PbSi₄CGe₄ [Imm2] | r2SCAN | electronic density of states near the Fermi level (within about 0.2 eV) 0.131 states/eV per atom
HfZrSi₂O₈ [I4̄m2], +1.5% biaxial strain in the (001) plane | SCAN | theoretical band gap 5.27 eV
MnFePtNi₉ [P4mm], +2% biaxial strain in the (110) plane | PBEsol | electronic density of states near the Fermi level (within about 0.4 eV) 1.173 states/eV per atom | spin polarization around the Fermi energy -42.23 % | largest local magnetic moment (spin contribution) 3.332 Bohr magnetons
In₃AlO₆ [Cm], at 4 GPa | PBE | theoretical band gap 1.60 eV